Compound, Symmetry, Functional, Result
C2F3La6N, "C2/m, no. 12", r2SCAN, N 2p PDOS per atom integrated over occupied states 3.9; occupied N 2p band center relative to the Fermi level -3.20 eV; F 2p PDOS per atom integrated over occupied states 5.5; occupied F 2p band center relative to the Fermi level -7.94 eV
CaInPdPt, "F-43m, no. 216", r2SCAN, In 5p PDOS per atom integrated over occupied states 2.3; occupied In 5p band center relative to the Fermi level -3.08 eV
N3Sc4Sn3Zr2, "C2/c, no. 15", r2SCAN, Sc 3d PDOS per atom integrated over occupied states 1.8; occupied Sc 3d band center relative to the Fermi level -2.68 eV; Zr 4d PDOS per atom integrated over occupied states 2.8; occupied Zr 4d band center relative to the Fermi level -2.86 eV; Sn 5s PDOS per atom integrated over occupied states 1.5; occupied Sn 5s band center relative to the Fermi level -7.65 eV
BiEuNO5, "Cm, no. 8", r2SCAN, Eu 5d PDOS per atom integrated over occupied states 0.8; occupied Eu 5d band center relative to the Fermi level -5.51 eV; Eu 4f PDOS per atom integrated over occupied states 6.7; occupied Eu 4f band center relative to the Fermi level -0.41 eV; Bi 6s PDOS per atom integrated over occupied states 1.6; occupied Bi 6s band center relative to the Fermi level -10.54 eV
La4Pd3Sn, "Pmm2, no. 25", r2SCAN, La 5d PDOS per atom integrated over occupied states 2.0; occupied La 5d band center relative to the Fermi level -2.02 eV; La 4f PDOS per atom integrated over occupied states 0.2; occupied La 4f band center relative to the Fermi level -1.89 eV; Pd 4d PDOS per atom integrated over occupied states 9.2; occupied Pd 4d band center relative to the Fermi level -3.30 eV
K6MgS4, "P6_3mc, no. 186", r²SCAN+rVV10, K 3p PDOS per atom integrated over occupied states 6.0; occupied K 3p band centre relative to the VBM -13.03 eV; S 3p PDOS per atom integrated over occupied states 5.4; occupied S 3p band centre relative to the VBM -0.57 eV
Ca2O8Pd3, "R-3m, no. 166", r2SCAN, Pd 4d PDOS per atom integrated over occupied states 7.9; occupied Pd 4d band centre relative to the VBM -3.83 eV; O 2p PDOS per atom integrated over occupied states 4.9; occupied O 2p band centre relative to the VBM -2.94 eV
CoF6RbSb, "P3, no. 143", r²SCAN+U, Rb 4p PDOS per atom integrated over occupied states 6.0; occupied Rb 4p band centre relative to the VBM -8.62 eV; Co 3d PDOS per atom integrated over occupied states 7.1; occupied Co 3d band centre relative to the VBM -2.38 eV; Sb 5s PDOS per atom integrated over occupied states 1.7; occupied Sb 5s band centre relative to the VBM -5.90 eV
CaGe3Pd, "P2/m, no. 10", r2SCAN, Pd 4d PDOS per atom integrated over occupied states 9.3; occupied Pd 4d band center relative to the Fermi level -3.89 eV; Ge 4s PDOS per atom integrated over occupied states 1.5; occupied Ge 4s band center relative to the Fermi level -8.70 eV; Ge 4p PDOS per atom integrated over occupied states 2.9; occupied Ge 4p band center relative to the Fermi level -3.23 eV
Ag14SnGe, Amm2, r2SCAN, Ge 4s PDOS per atom integrated over occupied states 1.7; occupied Ge 4s band center relative to the Fermi level -8.11 eV; Ge 4p PDOS per atom integrated over occupied states 3.1; occupied Ge 4p band center relative to the Fermi level -3.48 eV
Ca3RhZn8, "R3m, no. 160", r2SCAN, Rh 4d PDOS per atom integrated over occupied states 8.8; occupied Rh 4d band center relative to the Fermi level -1.71 eV; Zn 3d PDOS per atom integrated over occupied states 10; occupied Zn 3d band center relative to the Fermi level -7.50 eV
RuSn3Y, "I4mm, no. 107", r2SCAN, Sn 5p PDOS per atom integrated over occupied states 2.6; occupied Sn 5p band center relative to the Fermi level -3.21 eV